Computed values

According to r²SCAN, Ta3Re2CoSi2B in P-62m, hexagonal has a strain at the best match to ZnO(0001) that keeps its symmetry of 1.7 %, a smallest cell that fits ZnO(0001) within 2% of 36 Å², a strain at the best simple match to ZnO(0001) that keeps its symmetry of 1.7 % and a strain at the best simple match to ZnO(0001) of 1.7 %.